DFT results

| Compound | Symmetry | Functional | Average distance d_avg from Si to the 4 nearest atoms [Å] |
|---|---|---|---|
| SiSSe | C2/m, #12 | r2SCAN+D3(BJ) | 2.204 |